Computed values

HSE06@PBE gives a freestanding sheet of ordered In₀.₅Ga₀.₅S (two layers, parallel, S over a hollow) (remark: doubtful) an ionization potential (IP) of 6.2 eV.
PBEsol predicts that orthorhombic ordered In₀.₂₅Al₀.₇₅As (space group Amm2) has a hole effective mass (harmonic mean over directions) of 0.178 mₑ.
PBE predicts that trigonal RhNiCu intermetallic (space group P3m1) has a computed energy gap of 0.0 eV.
LDA gives HfMoC2 (space group P-3m1) (remark: doubtful: it includes the strain energy of another functional's geometry) a ΔE_f of -0.1 eV/atom.
r2SCAN predicts that RbLiS (space group P4/nmm) has a ΔE_f of -1.4 eV/atom.
MACE-MPA-0 (machine-learned potential) gives trigonal Cd₂MgZnS₂Se₂ (space group P3m1) (1 + 1 superlattice) a K_0 of 49 GPa.
PET-MAD-S 1.6+D3(BJ) (machine-learned potential) gives trigonal MoWS₂Te₂ (space group P3m1) (2 + 2 superlattice) an atomic volume of 21 Å^3/atom.
PBE predicts that stishovite (SiO2) (space group P42/mnm) has a mass density of 4.128 g cm⁻³, a mean nearest-neighbor separation of 1.774 Å, an a-axis lattice constant of 4.238 Å, a c of 2.691 Å and a mean separation ⟨d⟩ between silicon and its 6 closest neighbors of 1.796 Å. Measurements on SiO2 (P42/mnm) find a density of 4.2874 g/cm³ (stishovite, tetragonal, X-ray) and a = 4.18 Å (stishovite, 296 K, X-ray diffraction).
PET-OMat-S (machine-learned potential) gives monoclinic NbMoNi₆ intermetallic (space group P2₁/m) (2 + 2 superlattice) an atomic volume of 12 Å^3/atom.
PET-OMat-S (machine-learned potential) predicts that tetragonal In₄P₂SbAs (space group P4̄m2) (2 + 2 superlattice) has a ΔE_f of -0.2 eV/atom.
PBEsol gives CoNiCu (space group P3m1) a density of states N(E) averaged over approximately E_F ± 0.4 eV of 1.070 states/eV per atom, a spin polarization near the Fermi level of -62.03 % and a max. atomic spin moment m_s of 1.570 μB.
HSE06 predicts that a freestanding sheet of MoTe₂ (molybdenum telluride) (two layers, turned 180°, Te over a hollow) has a CBM depth below vacuum of 3.6 eV.
r2SCAN predicts that hexagonal FeCo₂ intermetallic (space group P6̄m2) has a density of states N(E) averaged over approximately E_F ± 0.4 eV of 0.924 states/eV per atom, a spin polarization near the Fermi level of -72.52 % and a max. atomic spin moment m_s of 2.743 μB.
PBEsol predicts that hexagonal CrSiMo₂N₄ (space group P6̄m2) (1 + 1 superlattice) has a mass density of 7.667 g cm⁻³, a mean nearest-neighbor separation of 2.034 Å, an a-axis lattice constant of 2.730 Å, a c of 11.01 Å, a mean separation ⟨d⟩ between chromium and its 6 closest neighbors of 2.018 Å and a mean separation ⟨d⟩ between silicon and its 6 closest neighbors of 1.980 Å.
RPBE gives cubic Sr₂MnWO₆ (strontium manganese tungsten oxide) (space group Fm3̄m) a magnetization M of 0.3 μB per atom.
PET-OMat-S (machine-learned potential) predicts that Mn2CoNiSi2 (space group P-6m2) (1 + 1 superlattice) has a shear modulus (VRH average) of 80.37 GPa, a polycrystalline Young's modulus (Hill) of 210.4 GPa and a frequency of the highest optical mode at Γ in the computed cell of 392.5 cm^-1.
PBE gives cubic Mo₆AlIr intermetallic (space group Pm3̄) (1 + 1 superlattice) (remark: doubtful) a density of states N(E) averaged over approximately E_F ± 0.4 eV of 0.850 states/eV per atom.
PBE+SOC predicts that Zr2Sn2S4SeTe3 (space group Cm) (1 + 1 superlattice) has a density of states N(E) averaged over approximately E_F ± 0.4 eV of 0.258 states/eV per atom.
r2SCAN+D3(BJ) predicts that Ag (space group Fm-3m) has a computed energy gap of 0.0 eV. Measurements on Ag (Fm-3m) find a band gap of 0 eV (a metal, no gap).
PET-OMAD-S (machine-learned potential) predicts that tetragonal ordered Mo₀.₅W₀.₅O₃ (space group P4mm) (1 + 1 superlattice) has a frequency of the highest optical mode at Γ in the computed cell of 994.8 cm^-1.
PBEsol gives monoclinic PdPtSi₂ (palladium platinum silicide) (space group P2₁/m) (1 + 1 superlattice) a mass density of 10.08 g cm⁻³, a mean nearest-neighbor separation of 2.428 Å, an a-axis lattice constant of 5.572 Å, a unit cell dimension b of 3.534 Å, a c of 5.986 Å and a conventional unit cell angle β of 90.12 °.
r2SCAN+rVV10 gives a freestanding sheet of CoO₂ (cobalt oxide) a magnetization M of 0.3 μB per atom.
PET-OMat-S (machine-learned potential) gives trigonal Co₃SiGe (space group P3m1) (2 + 2 superlattice) a ΔE_f of -0.2 eV/atom.
rev-vdW-DF2 predicts that monoclinic SnGe₃S₂TeSe (space group Pm) (1 + 1 superlattice) has an electron band mass of 0.36 mₑ.
PET-OMat-S (machine-learned potential) gives orthorhombic ordered Mg₀.₅Zn₀.₅Se (space group Pmc2₁) (1 + 1 superlattice) a shear modulus (VRH average) of 20.12 GPa, a polycrystalline Young's modulus (Hill) of 53.15 GPa, a ν_VRH of 0.321, a speed of sound (longitudinal, polycrystalline) of 4.334 km/s, an isotropic aggregate V_S of 2.225 km/s and a Debye temperature Θ_D from the average sound velocity of 252.8 K.
PET-MAD-S 1.6+D3(BJ) (machine-learned potential) predicts that trigonal SnGeS₂Se₂ (space group P3m1) (1 + 1 superlattice) has a ΔE_f of -0.4 eV/atom.
PBE gives Fe4Co2AgAu (space group Pmmm) (1 + 1 superlattice) a mean separation ⟨d⟩ between gold and its 12 closest neighbors of 2.740 Å.
HSE06 gives a freestanding sheet of TiS₂ (titanium sulfide) an ionization potential (IP) of 6.1 eV.
PET-OMat-S (machine-learned potential) predicts that Ga4SbPAs2 (space group Pm) (1 + 1 superlattice) has an atomic volume of 25 Å^3/atom.
r2SCAN gives orthorhombic CoCuGaAs (cobalt copper gallium arsenide) (space group Pmn2₁) (remark: doubtful: it includes the strain energy of another functional's geometry) a ΔE_f of -0.1 eV/atom.
LDA predicts that a freestanding sheet of WTe₂ (tungsten telluride) (two layers, parallel, Te over W) (remark: doubtful) has a CBM depth below vacuum of 3.2 eV.
LDA gives a freestanding sheet of GeC (two layers, turned 180°, C over C) an ionization potential (IP) of 4.6 eV.